Simulation summary

- CuCo$_{5}$Te$_{8}$(100) surface [F$\bar{4}$3m]: RPBE adsorption energy of COOH by RPBE -0.10 eV, adsorption energy of HCOO by RPBE -0.51 eV, adsorption energy of COOH less that of HCOO by RPBE 0.41 eV
- Cu2RuSiSe4 [I-42m]: HSE06 computed least direct gap 1.11 eV, density 5.43 g/cm³, energy above competing phases 246 meV/atom